## a shorted capacitor of wurtzite AlN (0001) between Ti-ended TiN(111) electrodes, 8 cation planes thick, rock-salt TiN strained to fit the film, abrupt single-domain model, with 2/3 N added for each outermost cation at its top interface, polarized toward the top interface
r2SCAN+rVV10 results
remark: the same calculation in HSE06 missed its lab check
electron barrier Φ$_e$ at the interface with negative bound polarization charge: 2.12 eV
electron Schottky barrier height with polarization pointing toward the interface: 2.96 eV
φ$_{Bp}$ at the interface where P points from the electrode into the film: 2.83 eV
hole barrier height for polarization directed toward the interface: 1.99 eV

## amorphous In-Ga oxide (In:Ga = 1:5), In atom (bonded to 5 O; to 6 O without the defect; 2.52 Å from the defect) at an O vacancy (charge +2; the missing O was bonded to 1 In and 2 Ga; nearest metals Ga at 1.7 Å, Ga at 2.3 Å, In at 2.5 Å, Ga at 3.0 Å and Ga at 3.2 Å)
r2SCAN results
remark: such values missed their lab check, which had only other elements; a learned potential made the glass
quadrupole coupling constant C_Q of ¹¹⁵In: 256 MHz
EFG asymmetry parameter η: 0.37

## the gas-phase dissociation SnMe2(iPr) → SnMe(iPr) + CH3
CCSD(T)//ωB97X-D3(BJ) results
remark: not checked against measurements
energy required to break the bond at T = 0 K: 1.70 eV

## β-gallium oxide, Ga-site Zn complexed with a H interstitial defect (Zn$_{Ga}$–H$_{i}$), on the Ga site with 4 O neighbours at a mean 1.84 Å, net spin 1 μB at charge +1 and 0 μB at charge 0
DD-r2SCAN + one-dimensional multiphonon theory with HSE06 coupling results
remark: the host also self-traps holes; from an extrapolated curve; such values missed their lab check badly, and real capture can be far faster
direct non-radiative multiphonon capture cross-section for holes at room temperature, defect initially in charge state 0: 6.6e-15 cm²

## molybdenum disilicide (I4/mmm, tetragonal), vacancy-mediated Ir diffusion, starting from Ir on Si's site and a vacancy of Si, whose lowest pair has Ir moved to Mo's site
RPBE on r2SCAN geometries results
remark: not checked against measurements; may not be converged with the cell's size; the host rearranges differently round the pair and the lone vacancy
solute–vacancy binding energy (positive = attractive): 1.11 eV

## gas-phase reaction Y(SiH3)3 → Y(SiH3)2 + SiH3
a collision-limit estimate on ωB97M(2)//PBE0-D3(BJ) results
remark: not checked against measurements
log₁₀ of the upper-bound high-pressure-limit rate coefficient in s⁻¹ at 200 °C: -8.3
log₁₀ of the upper-bound high-pressure-limit rate coefficient in s⁻¹ at 300 °C: -3.8
log₁₀ of the upper-bound high-pressure-limit rate coefficient in s⁻¹ at 400 °C: -0.7

## monoclinic HfO2 (P21/c), Y on Hf's site next to interstitial Cu, in its lowest form at each charge
HSE06 results
remark: not checked against measurements
minimum principal component of the elastic dipole tensor for q = 0 (positive = expansive): 10.2 eV
middle principal value of the elastic dipole tensor P$_{ij}$ at q = 0 (positive = expands the crystal): 13.4 eV
largest eigenvalue of the defect force-dipole tensor at charge 0 (positive when the defect expands the lattice): 22.8 eV

## clean Al(111) surface, F atom (bonded to C; one of 2 alike) of intact adsorbed CF2, coverage 0.91 per nm²
RPBE ΔSCF on r2SCAN+rVV10 geometries results
remark: its lab check passed, but had no case like this; at best metastable, as a reacted form is lower
E$_B$(F 1s) (E$_F$ = 0, calibrated to one experimental line): 685.63 eV

## ruthenium monosilicide (Pm$\bar{3}$m, cubic), Ru-site Cu (Cu$_{Ru}$)
optB86b-vdW on r2SCAN geometries results
remark: not checked against measurements
heat of solution of copper (references: bulk Cu and bulk Ru): 2.44 eV

## Si(NH$_2$)$_2$(OH)-NHSiH$_3$ + HF reaction in water (Si–N bond breaking, silicon nitride cluster model), 6 further explicit waters, etchant at 1 mol/L, associative path
r2SCAN-D4/SMD//B3LYP-D4 results
remark: this method missed its lab check
ΔG$_{rel}$(TS7) vs. separated reactants, Si-N dissociation, 25 °C: -35.1 kJ/mol
Gibbs free energy of the product complex relative to the separated reactants at 25 °C: -70.8 kJ/mol

## cleavage of the Zr–O bond by H$_3$PO$_4$ in water for the Zr(OH)$_2$F-OZr(OH)$_3$ cluster model of ZrO$_2$, 3 further explicit waters, etchant at 1 mol/L, a path on which the metal first binds the new group
PBE0-D3(BJ)/SMD//B3LYP-D4 results
remark: this method missed its lab check; includes the metal's uptake of water; the metal may hold too few waters; forms with a further bridge, which can be much lower, were left out
Gibbs free energy of the product complex relative to the separated reactants at 25 °C: -93.4 kJ/mol

## H_i defect near the interface of the h-BN/monolayer WSe$_2$ heterostack, 3.3 Å into the h-BN from interface 2, bonded to 1 N at charge +1, bonded to 2 B at charge -1
HISS results
remark: one site in one model; one charge is only metastable; includes a wider rearrangement of the stack; not converged with the cell's size; the same calculation in HSE06 missed its lab check
energy separation from the monolayer WSe$_2$ VBM up to the (+1/0) transition level: 2.47 eV